clean AlN(10-10) surface after uptake of 2.2 Cl atoms/nm², A = 0.93 nm² per surface cell by r2SCAN+rVV10 → mean atoms-in-molecules (AIM) charge by Bader partitioning for added Cl with Al coordination number 1 -0.82 e, average Cl–Al bond length of added Cl bonded to 1 Al 2.126 Å
initially bare anatase TiO2(001) surface at an adsorbed HF coverage of 3.1 nm⁻², A = 1.28 nm² per surface cell by r2SCAN+rVV10 (remark: a rebuilt layer, which a real surface needn't reach; the starting surface has a lower form) → mean atoms-in-molecules (AIM) charge by Bader partitioning for added F with Ti coordination number 1 -0.67 e, average F–Ti bond length of added F bonded to 1 Ti 1.811 Å
clean Ir(111) surface after uptake of 15.7 O atoms/nm², A = 0.76 nm² per surface cell by r2SCAN+rVV10 (remark: a rebuilt layer, which a real surface needn't reach) → mean atoms-in-molecules (AIM) charge by Bader partitioning for added O with Ir coordination number 3 -0.80 e, average O–Ir bond length of added O bonded to 3 Ir 2.009 Å
Ge(110), with one H on each top Ge atom, after adsorbing 1.5 O per nm², 1.36 nm² cell by r2SCAN+rVV10 → average Bader charge on added O atoms bonded to 1 Ge and 1 H -1.22 e, mean d(O–Ge) for added O coordinated to 1 Ge and 1 H 1.807 Å, mean H–O bond length for added O bonded to 1 Ge and 1 H 0.971 Å